First-principles data

Q: What does r2SCAN+rVV10 give for a loss peak (mostly the O-H stretch of weakly hydrogen-bonded OH bonded to Si) in the infrared difference spectrum (after less before, reacting groups only, field normal to the surface, 20 cm-1 line width) of the step O-HfCl3* + NH3 → O-HfCl2(NH2)* + HCl (earlier: HfCl4 binds at O-H and loses Cl as HCl) on α-cristobalite SiO2(101) with 4.9 single silanols per nm² (1.6 nm² cell) (remark: such values missed their lab check in r2SCAN+rVV10; the product may have lower forms)?
A: The wave number (harmonic) is 3783 1/cm.